Simulation summary

Within r²SCAN, Ti2NH (space group R-3m) is found to have a total magnetic moment per atom of 0.00 Bohr magnetons per atom.

AgH3F4 (space group R-3) was studied in r2SCAN+D4, where its total magnetic moment per atom equals 0.00 Bohr magnetons per atom.

SrAs2O6 (space group P-31m) was studied in HSE06, where its total magnetic moment per atom equals 0.00 Bohr magnetons per atom.

Within r2SCAN+rVV10, Si6B2As4O21 (space group P3) is found to have a total magnetic moment per atom of 0.00 Bohr magnetons per atom.

Within PBEsol, CsS2Th (space group R-3m, #166) is found to have a total magnetic moment per atom of 0.00 Bohr magnetons per atom.

NaZn4Sb3 (space group P63/mmc) was studied in r²SCAN, where its total magnetic moment per atom equals 0.00 Bohr magnetons per atom.

Bi2O6W (space group Fmm2, #42) was studied in r2SCAN+D4, where its total magnetic moment per atom equals 0.00 Bohr magnetons per atom.

Within PBE, BaRh3Be2 (space group P6/mmm) is found to have a total magnetic moment per atom of 0.00 Bohr magnetons per atom.

PRbRh (space group P4/nmm, #129) was studied in optB86b-vdW, where its total magnetic moment per atom equals 0.00 Bohr magnetons per atom.

Po2Rh (space group Pa-3, #205) was studied in r²SCAN, where its total magnetic moment per atom equals 0.00 Bohr magnetons per atom.

CuGe2P4Tl (space group I-4, #82) was studied in r²SCAN, where its total magnetic moment per atom equals 0.00 Bohr magnetons per atom.

Within r2SCAN+rVV10, C8Li (space group R3m, #160) is found to have a total magnetic moment per atom of 0.00 Bohr magnetons per atom.

H3Hf (space group Pm-3n, #223) was studied in r²SCAN, where its total magnetic moment per atom equals 0.00 Bohr magnetons per atom.

Bi2Te (space group P4/nmm) was studied in r2SCAN+D4, where its total magnetic moment per atom equals 0.00 Bohr magnetons per atom.

NaS2Zr (space group P63/mmc, #194) was studied in PBE, where its total magnetic moment per atom equals 0.00 Bohr magnetons per atom.

NaBiTi2O6 (space group R3) was studied in HSE06, where its total magnetic moment per atom equals 0.00 Bohr magnetons per atom.

BeCu3Li2 (space group R-3m, #166) was studied in r²SCAN, where its total magnetic moment per atom equals 0.00 Bohr magnetons per atom.

Within r2SCAN+rVV10, AlCl4CuI2 (space group I-42m, #121) (remark: the magnetic order is undecided) is found to have a total magnetic moment per atom of 0.03 Bohr magnetons per atom.

Within r2SCAN+rVV10, CsI3Sr (space group Pnma, #62) is found to have a total magnetic moment per atom of 0.00 Bohr magnetons per atom.

GePbSe4Sr (space group Ama2, #40) was studied in r²SCAN, where its total magnetic moment per atom equals 0.00 Bohr magnetons per atom.

CsF6LuRb2 (space group P42/n, #86) was studied in r²SCAN, where its total magnetic moment per atom equals 0.00 Bohr magnetons per atom.

NbSCl2 (space group C2) was studied in r2SCAN+rVV10, where its total magnetic moment per atom equals 0.00 Bohr magnetons per atom.

tetragonal AsGe was studied in r²SCAN, where its total magnetic moment per atom equals 0.00 Bohr magnetons per atom.

Mg3MoN4 (space group Pmn21) was studied in r²SCAN, where its total magnetic moment per atom equals 0.00 Bohr magnetons per atom.